Calculated properties

## hydroxylated α-cristobalite SiO2(101) (single silanols, 4.9 OH/nm²), band of the rock of CH3 bonded to N (mixed with the bend of OH bonded to Si; antisymmetric N-C stretch of CH3 bonded to N; the 3rd highest in wavenumber of 3 such; one mode per cell) at the reacting site after the step O-H* + Mo(NMe2)4 → O-Mo(NMe2)3* + HNMe2, lateral cell size 1.6 nm²
PBEsol results
remark: not checked against measurements; the product may have lower forms
infrared intensity (per cell, field normal to the surface): 1.4 km/mol

## p(2×2)-O on Ru(0001) at a quarter monolayer in hcp hollows, band of the C-H stretch of CH3 bonded to three Ru (the higher in wavenumber of 2 such; one mode per cell) at the reacting site after the step AlMe3 → AlMe2* + Me*, lateral cell size 1.0 nm²
rev-vdW-DF2 results
remark: not checked against measurements; the product may have lower forms
infrared intensity (per cell, field normal to the surface): 0.0 km/mol

## β-Si3N4(10-10) with NH2 and NH coverages of 4.5 and 4.5 nm⁻², band of the symmetric C-H stretch of CH3 bonded to N (the lower in wavenumber of 2 such; one mode per cell) at the reacting site after the step N-H* + Hf(NMe2)4 → N-Hf(NMe2)3* + HNMe2, lateral cell size 1.3 nm²
r2SCAN+rVV10 results
remark: not checked against measurements; the product may have lower forms
infrared intensity (per cell, field normal to the surface): 0.4 km/mol

## (001) face of silicon (2×1 structure, rest of the surface covered with H), band of the Si-C stretch of CH3 bonded to Si (one mode per cell) at the reacting site after the step SiH3CH3(g) → SiH3* + CH3* (at the two atoms of one dimer (bare Si and bare Si)), lateral cell size 2.4 nm²
PBEsol results
remark: not checked against measurements; the product may have lower forms; rough, from few k-points
infrared intensity (per cell, summed over both in-plane directions): 4.0 km/mol

## bare iridium (111) substrate, band of the antisymmetric N-C stretch of CH3 bonded to N (the highest in wavenumber of 3 such; one mode per cell) at the reacting site after the step Ti(NMe2)4 → Ti(NMe2)3* + NMe2*, lateral cell size 1.0 nm²
rev-vdW-DF2 results
remark: not checked against measurements; the product may have lower forms
infrared intensity (per cell, field normal to the surface): 2.2 km/mol

## hydroxylated m-HfO2(001) with 7.6 bridging OH/nm², band of the skeletal bend at Hf bonded to six O (mixed with the skeletal bend at Mo bonded to Cl and five O; Mo-O stretch of O bonded to two Hf and Mo; one mode per cell) at the reacting site after the step O-H* + MoO2Cl2 → O-MoO2Cl* + HCl, lateral cell size 1.1 nm²
PBEsol results
remark: not checked against measurements; the product may have lower forms; less sure, as it couples to atoms that were held; rough, from few k-points
infrared intensity (per cell, summed over both in-plane directions): 540 km/mol

## hydroxylated α-Al2O3(0001), with 15.3 bridging OH per nm², band of the bend of OH bonded to two Al (the higher in wavenumber of 2 such; 5 modes per cell) at the reacting site before the step O-H* + Ru(EtCp)2 → O-Ru(EtCp)* + EtCpH, 1.4 nm² cell
r2SCAN+rVV10 results
remark: not checked against measurements
infrared intensity (per cell, field normal to the surface): 60 km/mol

## amorphous InGaZnO4 with 6.9 OH/nm², band of the rock of CH3 bonded to C (mixed with the twist of CH2 bonded to C and Zn; the lower in wavenumber of 2 such; 2 modes per cell) at the reacting site after the step O-H* + ZnEt2 → O-ZnEt* + C2H6, lateral cell size 1.2 nm²
rev-vdW-DF2 results
remark: not checked against measurements; one small patch, and a learned potential made the glass; the product may have lower forms
infrared intensity (per cell, field normal to the surface): 0.9 km/mol

## clean germanium (100) surface with p(2×2) dimer buckling, band of the symmetric C-H stretch of CH3 bonded to N (5 modes per cell) at the reacting site after the step Hf(NMe2)4 → Hf(NMe2)3* + NMe2*, lateral cell size 1.3 nm²
rev-vdW-DF2 results
remark: not checked against measurements; the product may have lower forms
infrared intensity (per cell, field normal to the surface): 100 km/mol

## bare molybdenum (110) substrate, band of the symmetric C-H stretch of CH3 bonded to O (one mode per cell) at the reacting site before the step OMe* → H2C=O* + H* (earlier: OMe is adsorbed alone), lateral cell size 1.1 nm²
rev-vdW-DF2 results
remark: not checked against measurements
infrared intensity (per cell, field normal to the surface): 18 km/mol

## bare Co(0001), band of the skeletal bend at C bonded to two C, Co and N (mixed with the Co-C stretch of C bonded to two C, Co and N; the highest in wavenumber of 3 such; one mode per cell) at the reacting site after the step aniline → NHPh* + H* (aniline dissociates at a bond to H), 0.8 nm² cell
rev-vdW-DF2 results
remark: not checked against measurements; the product may have lower forms
infrared intensity (per cell, field normal to the surface): 5.7 km/mol

## bare rhodium (111) substrate, band of the in-plane vibration of H bonded to three Rh (the higher in wavenumber of 2 such; 2 modes per cell) at the reacting site after the step H2 → H* + H* (H2 dissociates at a bond to H), lateral cell size 1.0 nm²
PBEsol results
remark: not checked against measurements; the product may have lower forms
infrared intensity (per cell, field normal to the surface): 0.1 km/mol